Computed values

Within PBEsol at r²SCAN's lattice, a pair made of oxygen at the arsenic position and oxygen at the arsenic position in zinc-blende GaAs (charge +2, C2v symmetry, local vibrational mode: the 2nd highest of 6, shared by the defect's O and O) is found to have a harmonic frequency calculated in the 64-atom host supercell with one k-point of 389 cm-1.

Within PBEsol ΔSCF on r²SCAN+rVV10 geometries, a C atom (in C5H5O3Ru; bonded to H, 2 C and Ru; one of 3 alike) of the adsorbed product of the step O-Ru(C5H5)* + O3 → O-Ru(C5H5O3)* (earlier: RuCp2 binds at O-H and loses Cp as CpH) on α-cristobalite SiO2(101) with 4.9 single silanols per nm² (coverage 0.61 per nm²) (remark: not checked against measurements; the product may have lower forms) is found to have a core-level C 1s binding-energy shift (relative to C bonded to H, 2 C and Ru in gaseous RuCp2) of 0.09 eV.

Within harmonic transition-state theory on r²SCAN+rVV10//rev-vdW-DF2, Si3H8_ad → SiH3SiH2_ad + SiH3_ad on Cl-precovered NbSi2(10-12) (Si-term., 9.1 Cl_ad/nm²) (slab cell with a surface area of 1.53 nm²) (remark: the same calculation in rev-vdW-DF2 missed its lab check on clean surfaces' barriers; the layer has a lower arrangement that the search missed; the surface itself rearranges; the layer rearranges into a higher form than its reference, and a lower one may exist; the search may have missed a lower arrangement of the layer; may include a further rebuilding of the surface; getting through the layer probably has a higher barrier; only an estimate, as no saddle converged) is found to have a log10 of the reactive uptake coefficient at 300 °C, excluding site blocking by the layer of -17.5.

Within DFT-HSE06, interstitial O near the interface of HfO2/SiO2 on Si(001) (0.9 Å into the amorphous HfO2 from interface 2, the first interface of SiO2 with HfO2, bonded to 1 Hf + 1 O + 1 Si at charge 0, bonded to 1 Hf + 2 Si at charge -2) (remark: one site in one model; one charge is only metastable; includes a wider rearrangement of the stack; the defect moves or rebonds away from this site; not converged with the cell's size; its depth differs with its charge; this method missed its lab check; includes rebonding) is found to have a ΔQ = (Σ mi ΔR_i²)^½ between charge states 0 and -1 of 13.7 amu^½ Å.

the reaction H2* → 2 H* on Ru/Si-terminated CsCl-type RuSi(110) precovered with 8.2 Cl per nm² (slab cell with a surface area of 0.97 nm²) was studied in optB88-vdW//rev-vdW-DF2 (remark: the same calculation in rev-vdW-DF2 missed its lab check on clean surfaces' barriers; the layer has a lower arrangement that the search missed; the surface itself rearranges; the search may have missed a lower arrangement of the layer), where its ETS relative to the gas-phase reactant equals 0.64 eV and its transition-state energy relative to that on the clean surface, both referenced to the gas phase equals 0.78 eV.

A Ga atom (with a share of the trapped electrons; neighbours O at 1.82, 1.96 and 2.01 Å; nearest metal In at 2.64 Å; 1.63 Å from the defect) at an O vacancy (charge 0; the missing O was bonded to 2 In and 1 Ga; nearest metals Ga at 1.6 Å, In at 1.7 Å, In at 2.7 Å, In at 2.9 Å and Ga at 3.4 Å) in non-crystalline In-Ga oxide of metal composition In:Ga = 1:2 was studied in HSE06 on r²SCAN geometries (remark: such values missed their lab check; a learned potential made the glass), where its ⁷¹Ga C_Q equals -30.2 MHz and its asymmetry parameter of the nuclear quadrupole interaction equals 0.63.

Within DD-RSH-CAM, interstitial Mo in GaAl3P4 [P-43m] (an ordered alloy) (remark: a lower state may be missing; this method missed its lab check on levels) is found to have a PL FWHM (300 K, hole capture, initial charge 0) of 0.24 eV.

Within PBEsol ΔSCF on HSE06 geometries, an O atom (bonded to 2 In at 2.13 to 2.15 Å and 2 Hf at 2.18 to 2.25 Å; 2.3 Å from the defect's centre; 0.3 Å into the amorphous In2O3 from the interface) at an O vacancy (charge +2; 1.3 Å into the amorphous In2O3 from the interface) in a stack of amorphous HfO2 on amorphous In2O3 (remark: atoms' shifts narrowly missed their lab check; one small model of the interface; includes a wider rearrangement of the stack) is found to have an O 1s core-level shift with respect to the mean binding energy in the interior of a-In2O3 without the defect of 0.71 eV, an O 1s core-level shift in the initial-state approximation, relative to the average for atoms inside the amorphous In2O3 in the absence of the defect of 0.49 eV and a total minus initial-state O 1s BE shift, both measured from the mean line inside the amorphous In2O3 with the defect absent of 0.22 eV.

Within LAK + Landauer transport, Mg at the Σ13 (510)[001] symmetric tilt grain boundary in fcc Al (substituting for Al, 2.46 solute atoms per nm²) (remark: the same calculation in r2SCAN missed its lab check on pure metals' clean boundaries; may not be converged) is found to have an impurity-induced excess boundary resistance (resistance × area) of 0.025 fΩ m², a RA of 0.330 fΩ m², an average probability of electron reflection of 32.1 % and a Landauer conductance per unit area of 0.9714 ×10¹⁵ S/m².

A substitutional manganese atom in Ru [#194] (supercell size: 96 sites) was studied in DFT-r2SCAN, where its partial charge on manganese from Bader analysis equals 0.69 e, its minimum Mn-Ru distance equals 2.65 Å, its Mn off-site displacement equals 0.00 Å, its number of nearest neighbors of the Mn atom equals 12, its Ω_rel equals -0.3 Å^3 and its lowest eigenvalue of the elastic dipole tensor equals -1.1 eV.

NiAl [Pm-3m] (in shear on (001) along [100], other stresses relaxed) was studied in DFT-r2SCAN (remark: past the first instability in r2SCAN), where its lowest phonon frequency on a small supercell's q-grid at shear strain γ = 19.2% (zone-center acoustic modes omitted, negative for an unstable mode) equals -1.51 THz.

Gold at the magnesium position in rock-salt MgO (charge +2, spin 1/2, about D4h symmetry, nucleus: O with 5 Mg at 2.08 to 2.13 Å and 1 Au at 2.21 Å, 2.21 Å from the atom with the most spin, mean of 2 alike) was studied in DFT-HSE06, where its isotropic ¹⁷O hyperfine constant A_iso equals -76.6 MHz, its electron–nuclear dipolar coupling constant T for ¹⁷O (A∥ = A_iso + 2T) equals -40.2 MHz, its ¹⁷O quadrupole coupling constant equals -5.22 MHz, its nuclear quadrupole coupling asymmetry η equals 0.00, its net spin within the atom's Voronoi cell equals 0.236 electrons and its s contribution to the site's PAW-sphere spin magnetisation equals 0.011 electrons.